At the r²SCAN level, monoclinic V5Ni2Rh5 [No. 12] shows a minimum vanadium–nickel bond distance d_min of 2.37 Å, a shortest V–V distance of 2.41 Å and a minimum vanadium–rhodium bond distance d_min of 2.50 Å.
According to r²SCAN, orthorhombic Ca2CdO3 [No. 71] has a minimum calcium–oxygen bond distance d_min of 2.37 Å and a minimum cadmium–oxygen bond distance d_min of 2.38 Å.
According to r2SCAN+U, monoclinic Mn3O4F2 [No. 12] has a minimum manganese–oxygen bond distance d_min of 1.88 Å and a minimum manganese–fluorine bond distance d_min of 1.94 Å.
According to r2SCAN+rVV10, monoclinic La5As4Se [No. 12] has a minimum lanthanum–arsenic bond distance d_min of 3.04 Å and a minimum lanthanum–selenium bond distance d_min of 3.12 Å.
According to r2SCAN+U+rVV10, tetragonal RbTl2MnCl5 [No. 140] has a minimum manganese–chlorine bond distance d_min of 2.36 Å, a minimum thallium–chlorine bond distance d_min of 3.13 Å and a minimum rubidium–chlorine bond distance d_min of 3.44 Å.
At the r²SCAN level, hexagonal Zr2Fe3Rh [No. 194] shows a shortest Fe–Fe distance of 2.42 Å, a minimum iron–rhodium bond distance d_min of 2.59 Å and a minimum zirconium–rhodium bond distance d_min of 2.94 Å.
According to r²SCAN, tetragonal Ca2RhIn8 [No. 123] has a minimum rhodium–indium bond distance d_min of 2.76 Å, a shortest In–In distance of 2.97 Å and a minimum calcium–indium bond distance d_min of 3.25 Å.
According to r²SCAN, KTlCr2O8 [P-3] has a minimum chromium–oxygen bond distance d_min of 1.60 Å, a minimum thallium–oxygen bond distance d_min of 2.22 Å and a minimum potassium–oxygen bond distance d_min of 3.02 Å.
According to r²SCAN, monoclinic La3Ru2Ga2 [No. 11] has a minimum ruthenium–gallium bond distance d_min of 2.58 Å, a minimum lanthanum–ruthenium bond distance d_min of 2.62 Å and a minimum lanthanum–gallium bond distance d_min of 3.08 Å.
At the r²SCAN level, rhombohedral Ta2PtAl3 [No. 166] shows a minimum platinum–aluminum bond distance d_min of 2.51 Å and a shortest Ta–Ta distance of 2.92 Å.
At the r²SCAN level, orthorhombic Ba3Ag2Ge3 [No. 63] shows a shortest Ge–Ge distance of 2.42 Å, a minimum silver–germanium bond distance d_min of 2.72 Å, a minimum barium–silver bond distance d_min of 3.41 Å and a minimum barium–germanium bond distance d_min of 3.42 Å.
At the r²SCAN level, monoclinic La8Al2Si [No. 12] shows a minimum lanthanum–silicon bond distance d_min of 3.02 Å and a minimum lanthanum–aluminum bond distance d_min of 3.28 Å.
At the r²SCAN level, BePuF5 [C2/c] shows a minimum beryllium–fluorine bond distance d_min of 1.55 Å and a minimum plutonium–fluorine bond distance d_min of 2.28 Å.
At the r²SCAN level, orthorhombic LaRh3Sb [No. 63] shows a minimum rhodium–antimony bond distance d_min of 2.54 Å, a shortest Rh–Rh distance of 2.56 Å and a minimum lanthanum–rhodium bond distance d_min of 3.18 Å.
According to r²SCAN, tetragonal Na7O2Br3 [No. 139] has a minimum sodium–oxygen bond distance d_min of 2.25 Å and a minimum sodium–bromine bond distance d_min of 2.93 Å.
According to r2SCAN+rVV10, monoclinic RbNdGeS4 [No. 11] has a minimum germanium–sulfur bond distance d_min of 2.18 Å, a minimum neodymium–sulfur bond distance d_min of 2.87 Å and a minimum rubidium–sulfur bond distance d_min of 3.29 Å.
At the r²SCAN level, monoclinic KCOF3 [No. 14] shows a minimum carbon–oxygen bond distance d_min of 1.22 Å, a minimum carbon–fluorine bond distance d_min of 1.40 Å and a minimum potassium–oxygen bond distance d_min of 2.71 Å.
At the r²SCAN level, half-Heusler ScPtSb shows a minimum platinum–antimony bond distance d_min of 2.75 Å and a minimum scandium–platinum bond distance d_min of 2.75 Å.
At the r2SCAN+rVV10 level, monoclinic Rb2Nb3Cl9 [No. 12] shows a minimum niobium–chlorine bond distance d_min of 2.46 Å and a minimum rubidium–chlorine bond distance d_min of 3.13 Å.
At the r²SCAN level, Cs2RbGaO3 [C2/m] shows a minimum gallium–oxygen bond distance d_min of 1.84 Å, a minimum rubidium–oxygen bond distance d_min of 2.78 Å and a minimum cesium–oxygen bond distance d_min of 2.85 Å.
At the r²SCAN level, hexagonal TiCrIr2B2 [No. 189] shows a shortest B–B distance of 1.73 Å, a minimum chromium–boron bond distance d_min of 2.21 Å, a minimum iridium–boron bond distance d_min of 2.25 Å and a minimum titanium–boron bond distance d_min of 2.42 Å.
At the r2SCAN+rVV10 level, tetragonal PaCl4 [No. 88] shows a minimum protactinium–chlorine bond distance d_min of 2.73 Å.
According to r2SCAN+U, triclinic MgNb4VO12 [No. 1] has a minimum niobium–oxygen bond distance d_min of 1.80 Å, a minimum magnesium–oxygen bond distance d_min of 1.98 Å and a minimum vanadium–oxygen bond distance d_min of 2.05 Å.
According to r²SCAN, monoclinic KCm(NH2)4 [No. 15] has a minimum nitrogen–hydrogen bond distance d_min of 1.02 Å, a nearest-neighbour distance d(Cm–N) of 2.42 Å and a minimum potassium–nitrogen bond distance d_min of 2.88 Å.
According to r2SCAN+rVV10, rhombohedral KPuTeS [No. 160] has a minimum plutonium–sulfur bond distance d_min of 2.85 Å, a minimum plutonium–tellurium bond distance d_min of 3.12 Å and a minimum potassium–sulfur bond distance d_min of 3.27 Å.
According to r²SCAN, orthorhombic CaGaB3O7 [No. 67] has a minimum boron–oxygen bond distance d_min of 1.40 Å, a minimum gallium–oxygen bond distance d_min of 1.89 Å and a minimum calcium–oxygen bond distance d_min of 2.48 Å.
According to r²SCAN, orthorhombic Pd2RhTe2 [No. 72] has a minimum rhodium–tellurium bond distance d_min of 2.59 Å and a minimum palladium–tellurium bond distance d_min of 2.63 Å.
At the r2SCAN+U+rVV10 level, monoclinic Li2Ni(CO3)2·4H2O [No. 14] shows a minimum hydrogen–oxygen bond distance d_min of 0.99 Å, a minimum carbon–oxygen bond distance d_min of 1.28 Å, a minimum lithium–oxygen bond distance d_min of 1.92 Å and a minimum nickel–oxygen bond distance d_min of 2.05 Å.
At the r2SCAN+rVV10 level, orthorhombic BiSn5Se7 [No. 63] shows a minimum tin–selenium bond distance d_min of 2.80 Å and a minimum bismuth–selenium bond distance d_min of 2.91 Å.
At the r²SCAN level, tetragonal TaPdZn2 [No. 123] shows a minimum palladium–zinc bond distance d_min of 2.62 Å and a minimum tantalum–zinc bond distance d_min of 2.80 Å.
At the r2SCAN+rVV10 level, monoclinic HgCd4Cl8 [No. 12] shows a minimum cadmium–chlorine bond distance d_min of 2.61 Å and a minimum mercury–chlorine bond distance d_min of 3.65 Å.
According to r²SCAN, cubic TaFeIrAl [No. 216] has a minimum iron–aluminum bond distance d_min of 2.65 Å, a minimum tantalum–iron bond distance d_min of 2.65 Å and a minimum tantalum–iridium bond distance d_min of 2.65 Å.